According to r²SCAN+rVV10, Si2H6 adsorbed on a-Al₂O₃ with a surface OH coverage of 7.2 per nm² (surface cell area 1.11 nm²) (remark: includes a surface proton's move; one patch of a glass that a learned potential made; the slab has a lower form) has a shortest distance from the molecule's Si to the surface's O of 2.97 Å.

At the r²SCAN+rVV10 level, SiH3(NSi2H6) adsorbed on SiOCH model surface of methylated a-SiO₂ (2.8 Si-CH₃/nm², 1.4 OH/nm²) (surface cell area 1.45 nm²) (remark: one patch of a glass that a learned potential made; the slab may have a lower form) shows a shortest distance from the molecule's Si to the surface's O of 3.25 Å and a Bader net charge of the adsorbate of 0.02 e.